Computed values

ωB97M-V/SMD//B3LYP-D4 run on aqueous cleavage of the Si-O bond of Si(OH)2-O in the ring Si(OH)2O(Si(OH)2O)3 (a cluster model of SiO2) by HF, associative alternative to the lowest reaction path identified, at 1 M etchant with 3 more explicit waters (remark: this method missed its lab check) finished: activation free energy at 25 °C (largest rise from the reactants or any earlier minimum) = 61.0 kJ mol⁻¹
r²SCAN+rVV10 run on Pt(MeCp)Me3 adsorbed on Si0.5Ge0.5(100)-(2×1), with one Cl on each dimer atom, molecular adsorption, coverage 0.82 nm⁻² (remark: one random arrangement of the alloy) finished: slab deformation energy = 0.00 eV, energy cost of distorting the adsorbate from its free geometry to its adsorbed geometry = 0.01 eV, interaction energy between the deformed adsorbate and the deformed surface = -0.52 eV, nonlocal correlation contribution to the adsorption energy (dispersion) = -0.39 eV
harmonic transition-state theory on RPBE//rev-vdW-DF2 run on reaction Ru(Me-amd)2(CO)2* + O* → Ru(CH3NC(CH3)NCH2)(Me-amd)(CO)2* + OH* on Ru(10-15), Me-amd: N,N'-dimethylacetamidinate finished: log10 of the forward rate constant in site⁻¹ s⁻¹ at 200 °C and unit coverages = -6.8, log10 of the forward rate constant in site⁻¹ s⁻¹ at 300 °C and unit coverages = -3.2, log10 of the forward rate constant in site⁻¹ s⁻¹ at 400 °C and unit coverages = -0.8, log10 of the reverse reaction rate per site in s⁻¹ at unit coverages and 300 °C = -3.3
ωB97M-V//ωB97X-D3(BJ) run on gas-phase DEA reaction CoBr3 + e⁻ → CoBr2⁻ + Br (remark: not checked against measurements; unsure, as CCSD(T) disagrees) finished: thermochemical threshold at 0 K = -1.65 eV
rev-vdW-DF2 run on As_Rh substitutional defect in the outermost plane of the stepped Rh(211) facet (remark: this method missed its lab check on pure metals) finished: formation energy of substitutional As at the Rh site relative to AsH3(g) − 3/2 H2(g) and Rh(s) = -3.14 eV, energy of segregation from the corresponding site 4.5 Å deep to this site (negative if favorable) = -2.39 eV
r2SCAN run on amorphous InGaZnO_x (In/Ga/Zn molar ratio 1/1/4), Zn atom (bonded to 4 O; 2.65 Å from the defect) at interstitial H (charge -1; as H on metal; nearest metals Zn at 1.6 Å, Zn at 2.0 Å, Zn at 2.5 Å, Zn at 2.7 Å and Zn at 3.1 Å) (remark: such values missed their lab check; a learned potential made the glass; usually not the lowest form at this charge) finished: nuclear quadrupole coupling constant C_Q of ⁶⁷Zn = 19.5 MHz, EFG asymmetry parameter η = 0.63
scalar-relativistic MP2 run on isolated neutral Ne–Sr diatomic system, lowest-lying state found, unrestricted orbitals (remark: unlike r2SCAN's) finished: N↑ − N↓ at 0.3 Å separation = 2, N↑ − N↓ at 0.35 Å separation = 2, N↑ − N↓ at 0.4 Å separation = 2, N↑ − N↓ at 0.45 Å separation = 2, N↑ − N↓ at 0.5 Å separation = 2, N↑ − N↓ at 0.6 Å separation = 2
r²SCAN+rVV10 run on α-cristobalite SiO2(101) with 4.9 single silanols per nm², band of the Hf-O stretch of OH bonded to Hf (mixed with the Zr-O stretch of O bonded to Hf and Zr; one mode per cell) at the reacting site after the step Hf-O-H* + ZrCl4 → Hf-O-ZrCl3* + HCl (earlier: HfCl4 binds at O-H and loses Cl as HCl, then H2O replaces the grafted group's Cl with OH, releasing HCl (three times)), 1.6 nm² cell (remark: the product may have lower forms) finished: average length of the stretching bonds = 1.958 angstrom, Cartesian harmonic force constant k coupling the two atoms along their bond = 20.3 eV/Å², assigned motion's contribution to the vibrational band = 52 %
ωB97M-V//ωB97X-D3(BJ) run on gaseous AlMe2(py), name: dimethyl(pyridine)aluminium (remark: not checked against measurements) finished: adiabatic ionization energy = 4.90 eV
ωB97X-D3(BJ) run on gaseous PbS2⁻, doublet, anion of: lead disulfide finished: centre-to-ligand Pb–S distance = 2.362 angstrom, S–Pb–S angle = 129 °
transition-state theory on r²SCAN+rVV10 run on hydroxylated m-ZrO2(-111) slab carrying 4.5 bridging OH per nm², reaction MoCl5 → MoCl4* + Cl* at a full inhibitor layer of aniline (bound by aniline + OH* → C6H6N* + H2O; 2.3 per nm²), 1.33 nm² slab cell, gas phase at 10 Pa (remark: not checked against measurements; an unconfirmed saddle; other bonds change too; the product can fall back, so it assumes a further step that takes 1 s; with estimated vibrations) finished: common logarithm of the net per-site reaction rate in s⁻¹ at 250 °C, competition from other reactions ignored = -3.8, common logarithm of the net per-site reaction rate in s⁻¹ at 400 °C, competition from other reactions ignored = -3.1, common logarithm of the net per-site reaction rate in s⁻¹ at 550 °C, competition from other reactions ignored = -3.3
ωB97M-V//ωB97X-D3(BJ) run on gas-phase dissociative ionization e⁻ + BHMeCl → BHMe⁺ + Cl + 2 e⁻ (remark: not checked against measurements) finished: thermochemical threshold at 0 K = 12.26 eV
PBE0-D3(BJ)//ωB97X-D3(BJ) run on the gas-phase dissociative ionization e⁻ + ReO3Cl → ReO2Cl + O⁺ + 2 e⁻ (remark: not checked against measurements) finished: thermochemical threshold at 0 K = 19.77 eV
B3LYP-D4/C-PCM run on Si–H bond scission by OH⁻(aq) in the SiGe model cluster Si(GeH3)2(OH)–H, 3 extra explicit H2O, [etchant] = 1 M, associative pathway (remark: this method missed its lab check) finished: Gibbs free energy at 25 °C of the upper point relative to the lower point (points taken from the ωB97M-V barrier) = 80.0 kJ mol⁻¹
HSE06 run on substitutional O on the S site in a freestanding puckered GeS monolayer (remark: such sites, shapes and spins missed their lab check) finished: net magnetic moment from spin at q = -1 = 1 μB, dNN(O–Ge), q = -1 = 1.79 angstrom, q_Bader(O), charge state -1 = -1.32 e, net magnetic moment from spin at q = -2 = 0.0 μB, dNN(O–Ge), q = -2 = 1.81 angstrom, q_Bader(O), charge state -2 = -1.31 e
r2SCAN run on GaAs, pair made of As-site N and As-site Si, in the q = -1 charge state (remark: such values missed their lab check, which had only other elements; one k-point can split like atoms by about 0.3 eV) finished: Ga 2p XPS binding energy shift from the pristine host (initial-state approximation, one atom 1.1 Å away from the defect center) = -0.20 eV, initial-state Ga 2p core-level shift (CLS) in binding energy vs. pristine bulk, mean over 2 atoms 2.8 Å from the defect centre = 0.23 eV, initial-state Ga 2p core-level shift (CLS) in binding energy vs. pristine bulk, mean over 2 atoms 3.1 Å from the defect centre = -0.74 eV, Ga 2p XPS binding energy shift from the pristine host (initial-state approximation, one atom 3.8 Å away from the defect center) = 0.24 eV, Ga 2p binding energy shift from the defect-free crystal in the initial-state approximation, for one atom 4.2 Å from the defect centre (lower value of 2 site types at this distance) = -0.58 eV, initial-state Ga 2p core-level binding energy shift relative to the pristine crystal for an atom 4.2 Å from the defect center (higher value of 2 inequivalent site types at that distance) = -0.29 eV
rev-vdW-DF2 on r²SCAN+rVV10 geometries run on H-containing amorphous SiBCN (8 at.% H, simulated as Si28B24N54C8H10), reaction Si-N + HF → Si-F + H-N of one molecule with one Si-N bond, at one 1.83 Å bond picked for a low product, with the attacked Si bonded to 3 N and 1 C, and the leaving N to 1 B and 2 Si at angles of 97° and 127° to the bond (remark: barely checked against measurements; the glass is a bond-switching model; this glass's gap and easiest reactions may be those of defects; probably about 0.2 eV too low, to judge by coupled cluster on molecules) finished: energy of the transition state with respect to the separated reactants (free molecule and glass) = 0.19 eV, reaction barrier measured from the molecule's most stable state beside the bond = 0.44 eV
transition-state theory on HSE06-D3(BJ)//r²SCAN+rVV10 with a ωB97M-V cluster correction run on otherwise H-covered Si(001)-2×1, with one C atom just under the site, reaction SiHCl3(g) → SiHCl2* + Cl* (dissociative adsorption) at the two atoms of one dimer (bare Si and bare Si), 2.36 nm² cell (remark: r2SCAN+rVV10 missed its lab check on barriers) finished: base-10 logarithm of the rate constant (s⁻¹) at 800 °C, with the adsorbed state as the initial state = 11.0, base-10 logarithm of the rate constant (s⁻¹) at 1000 °C, with the adsorbed state as the initial state = 11.1
LDA run on HfO2 in the polar orthorhombic Pca2_1 structure with Al replacing 12.5% and Ce replacing 6.25% of the cations, charge-balanced by vacancies on 3.12% of the O sites, stress-free, one Hf26Al4Ce2O62 SQS, most favourable unconstrained ferroelectric reversal path identified in a cell of 32 f.u. (remark: not checked against measurements; the path passes a structure below both polar states) finished: energy barrier for polarization reversal = 13.7 meV per formula unit
r²SCAN+rVV10 run on Zr_W with adjacent adsorbed H in monolayer 2H-WSe2 without substrate (remark: the same atoms are lower as another defect; not checked against measurements) finished: formation energy when neutral (from hcp Zr, H2 gas and bcc W) = -0.72 eV
LC-ωPBE-D3(BJ)/SMD//B3LYP-D4 run on the aqueous reaction SiF3(CH3) + HF → CH4 + SiF4, undissociated molecules at 1 mol/L in pure water, no explicit solvent (remark: checked against only a few measurements; the continuum hydrates HF too weakly) finished: Gibbs free energy of reaction at 25 °C = -85.7 kJ mol⁻¹
transition-state theory on RPBE//r²SCAN+rVV10 run on Ge(110), with one H on each top Ge atom, etch step (*Ge)(*GeH)2GeF + HF(g) + H2O(g) → (*Ge)(*GeH)GeF2 + *GeH2 + H2O(g) (HF breaking the Ge-Ge chain bond, with H2O as the proton's relay), 1.36 nm² cell (remark: r2SCAN+rVV10 missed its lab check on barriers) finished: log10 of the forward rate constant (s⁻¹) at 25 °C, starting from the adsorbed reactant = -29.2, log10 of the forward rate constant (s⁻¹) at 250 °C, starting from the adsorbed reactant = -11.6, log10 of the forward rate constant (s⁻¹) at 600 °C, starting from the adsorbed reactant = -2.3
HSE06 on r²SCAN geometries run on InGaZnO4 (amorphous, quench rate = 3 K/ps), O atom (bonded to 3 In and 1 Ga; 3.87 Å from the defect) at an O vacancy (charge +2; the missing O was bonded to 2 In, 1 Ga and 1 Zn; nearest metals Zn at 2.0 Å, In at 2.4 Å, Ga at 2.6 Å, In at 2.8 Å and Zn at 3.2 Å) (remark: such values missed their lab check; a learned potential made the glass) finished: NQCC C_Q for ¹⁷O = -2.90 MHz
r²SCAN-D4/SMD//B3LYP-D4 run on Si-N acid hydrolysis step in wet etching of H-rich nitride or polysilazane by aqueous H3O⁺ (cluster model SiH3-NHSiH3), 3 extra explicit H2O, [etchant] = 1 M, associative pathway (remark: this method missed its lab check; no saddle was found, so a constrained structure stands in for it) finished: Gibbs free energy of the first transition state (Si-O bond formation) relative to the separated reactants at 25 °C = 42.2 kJ mol⁻¹, G_rel of transition state 2 (H transfer and Si–N bond rupture, 25 °C, zero at the isolated reactants) = 27.8 kJ mol⁻¹
ωB97X-D3(BJ) run on gaseous SiHFI2⁺, doublet, cation of: fluorodiiodosilane finished: Hirshfeld spin on F = 0.00, Hirshfeld spin population on each I atom = 0.50
transition-state theory on ωB97M-V//r²SCAN+rVV10 run on amorphous Al2O3 with 7.2 OH per nm², reaction O-H* + Mo(MeCp)(CO)2(NO) → O-Mo(CO)2(NO)* + MeCpH (Mo(MeCp)(CO)2(NO) = dicarbonyl(methylcyclopentadienyl)(nitrosyl)molybdenum) at a full inhibitor layer of aniline (bound by aniline + OH* → C6H6N* + H2O; 4.5 per nm²), less one molecule per cell,, 1.11 nm² cell, gas at 10 Pa (remark: not checked against measurements; from a constrained structure, not a true saddle; one patch of a glass that a learned potential made; the final products' energy is unknown; the slab has a lower form; with estimated vibrations) finished: common logarithm of the net per-site reaction rate in s⁻¹ at 150 °C, competition from other reactions ignored = -50.0, common logarithm of the net per-site reaction rate in s⁻¹ at 250 °C, competition from other reactions ignored = -40.9, common logarithm of the net per-site reaction rate in s⁻¹ at 350 °C, competition from other reactions ignored = -34.7
r²SCAN with a full core hole run on amorphous InGaZnO_x (In/Ga/Zn molar ratio 3/1/1), O atom (neighbours Ga at 1.86 Å (which has 4 O), In at 2.12 Å (5 O), In at 2.37 Å (6 O); 2.2 Å from the defect) at an O vacancy (charge +2; the missing O was bonded to 2 In and 1 Ga; nearest metals Ga at 1.9 Å, In at 2.2 Å, In at 2.2 Å, In at 3.4 Å and In at 3.8 Å), broadening width 1 eV, energies corrected to reproduce the experimental peak in ZnO (remark: not checked against measurements; a learned potential made the glass; includes a lasting rearrangement of the glass) finished: cross section at the 1st of 3 maxima in the O K-edge NEXAFS spectrum = 1.30 Mb, O K-edge XANES peak height (absolute cross section, 2nd of 3 peaks) = 0.48 Mb, oxygen K-edge X-ray absorption cross section at peak 3 of 3 = 0.44 Mb
r2SCAN run on H interstitial in amorphous In-Ga-Zn-O (In:Ga:Zn = 3:1:2) (remark: a learned potential made the glass; the activation energy is too high, to judge by measurements) finished: sample-to-sample standard deviation of the long-range migration barrier out of the deepest site, charge state +1 = 0.19 eV
PBE0-D3(BJ)//ωB97X-D3(BJ) run on gaseous C2F3I, name: trifluoroiodoethylene (remark: not checked against measurements) finished: adiabatic electron affinity EA_ad = 1.01 eV, vertical detachment energy of the anion = 2.68 eV
r²SCAN+rVV10 run on vitreous HfSiO4, one Ar atom (remark: not checked against measurements; a learned potential made the glass; in some cells the top is approximate, as no saddle converged) finished: activation energy for permeation, from the gas phase to the top of the easiest path through the glass (median of 5 cells) = 2.02 eV, activation energy for permeation with ZPE correction (peak of the most favourable route through the glass, measured from the free gas, median across 5 cells) = 2.05 eV, migration barrier from the lowest-energy site to the highest saddle point on the most favorable path through the glass, median across 5 simulation cells = 2.00 eV, ZPE-corrected diffusion barrier (highest point on the lowest-barrier path through the glass, relative to the most stable site, median of 5 cells) = 2.00 eV
PBEsol (partly with r²SCAN force constants) + T-matrix and Boltzmann transport run on zinc-blende BP [F-43m, no. 216], P-site H, neutral, H relaxed off-center, defect concentration 1 × 10²⁰ cm⁻³ (remark: the same calculation in r2SCAN missed its lab check; from a small supercell, whose images affect the defect strongly) finished: average inverse phonon lifetime due to defects at 1.5 THz = 0.29 ns⁻¹, average inverse phonon lifetime due to defects at 2 THz = 0.94 ns⁻¹, average inverse phonon lifetime due to defects at 3 THz = 5.5 ns⁻¹, average inverse phonon lifetime due to defects at 4 THz = 22 ns⁻¹, average inverse phonon lifetime due to defects at 6 THz = 170 ns⁻¹, average inverse phonon lifetime due to defects at 8 THz = 150 ns⁻¹
transition-state theory with Eckart tunneling on PBE0-D3(BJ)//ωB97X-D3(BJ) run on gas-phase reaction Al(CH3CH(CH3)O)(CH3)2 + Si(NH2)4 → Al(NHSi(NH2)3)(CH3)2 + CH3CH(CH3)OH, second reactant: a molecular model of an amino group; surface modeled: silicon nitride (remark: not checked against measurements; overstated, as the saddle lies below the reactants) finished: log10 k_HPL at 100 °C (k in cm³/molecule/s) = -10.9, log10 k_HPL at 200 °C (k in cm³/molecule/s) = -12.0, log10 k_HPL at 300 °C (k in cm³/molecule/s) = -12.7, log10 k_HPL at 400 °C (k in cm³/molecule/s) = -13.2